TPSS run on HfTi2N3 (P-3m1, trigonal) finished: density of states within about 0.4 eV of the Fermi level = 0.370 states/eV per atom